Simulation summary

Formula, Case, Theory, Remark, Enthalpy at 298 K relative to the separated reactants [kJ/mol]
reactant complex of the gas-phase protolysis Ir(acac)(cod) + N2H4 → Ir(NH2NH)(cod) + Hacac, "singlet; Hacac: acetylacetone (enol), acac: acetylacetonate, cod: 1,5-cyclooctadiene", r2SCAN-D4//ωB97X-D3(BJ), not checked against measurements, -19.9
product complex of the gas-phase silylation MoO2(acac)2 + Si2H6 → MoO2(SiH3)(acac) + SiH3OC(CH3)(CHC(CH3)(O)), singlet; acac: acetylacetonate, ωB97M-V//ωB97X-D3(BJ), not checked against measurements, -3.3
reactant-complex minimum on the gas-phase potential energy surface for the oxidative addition Rh(CH₂CHCH₂)(CO) + H₂O → RhH(CH₂CHCH₂)(OH)(CO), 2S+1 = 1, r2SCAN-D4//ωB97X-D3(BJ), not checked against measurements, -72.8
intermediate in the mechanism of Rh(SiHCl₂)(PF₃)₂ + HCl formation from RhCl(PF₃)₂ + SiH₂Cl₂ by vapor-phase silylation, "S = 0, its only reacting bonds being the original Rh–Cl and the newly formed Rh–Si", ωB97M-V//ωB97X-D3(BJ), not checked against measurements, -99.7
gas-phase TiBr₄ + Zn(C₂H₅)₂ ligand-exchange product complex before dissociation into Ti(C₂H₅)Br₃ and Zn(C₂H₅)Br, 2S+1 = 1, ωB97M-V//ωB97X-D3(BJ), not checked against measurements, -84.4
the reactant complex of the gas-phase reaction Hf(CH3)2Cp2 + Si(OH)(CH3)(OSiH3)2 → Hf(OSi(CH3)(OSiH3)2)(CH3)2Cp + CpH, singlet; second reactant: a molecular model of a silanol beside a methyl; surface modeled: a low-k organosilicate, PBE0-D3(BJ)//ωB97X-D3(BJ), not checked against measurements, -28.2
reactant complex of the gas-phase ligand exchange ScCp3 + AlH3 → ScHCp2 + AlH2Cp, 2S+1 = 1, ωB97M-V//ωB97X-D3(BJ), not checked against measurements, -61.4
gas-phase Zn(C₂H₅)₂ + AlI₃ ligand-exchange product complex before dissociation into Zn(C₂H₅)I and Al(C₂H₅)I₂, 2S+1 = 1, r2SCAN-D4//ωB97X-D3(BJ), not checked against measurements, -142.8
the product complex of the gas-phase ligand exchange Al(N(CH3)2)3 + Al(CH3)3 → Al(N(CH3)2)2(CH3) + Al(N(CH3)2)(CH3)2, singlet, ωB97M-V//ωB97X-D3(BJ), not checked against measurements, -244.6
product complex of the gas-phase reaction Si(CH3)2(N(CH3)2)2 + Si(OH)2(OSiH3)2 → Si(CH3)2(N(CH3)2)(OSi(OH)(OSiH3)2) + HN(CH3)2, singlet; second reactant: a molecular model of a geminal silanol; surface modeled: silica, PW6B95-D3(BJ)//ωB97X-D3(BJ), not checked against measurements, -129.1
"reactant-side complex in the vapor-phase reaction between SiCl₃(CH₂CH₂CH₃) and Si(OH)₂(OSiH₃)₂ (product Si(OH)(OSiH₃)₂(OSiCl₂(CH₂CH₂CH₃)), byproduct HCl)", singlet; second reactant: a molecular model of a geminal silanol; surface modeled: silica, ωB97M-V//ωB97X-D3(BJ), not checked against measurements, -25.1
intermediate complex in the ligand exchange MoO₂F₂ + AlH₃ → MoH(O)₂F + AlH₂F in the gas phase, "singlet, whose only reacting bonds are the old Mo-F and the new Mo-H, off the path", PW6B95-D3(BJ)//ωB97X-D3(BJ), not checked against measurements, -114.2